DFT results

1. amorphous InGaZnO4 (cooled at 270 K/ps), O atom (neighbours Ga at 1.83 Å (which has 4 O), Ga at 1.84 Å (4 O), In at 2.17 Å (5 O)), defect-free, quenched sample 6: DFT (r2SCAN) (remark: not checked against measurements; a learned potential made the glass) initial-state chemical shift of the O 1s binding energy from its mean in the defect-free film 0.26 eV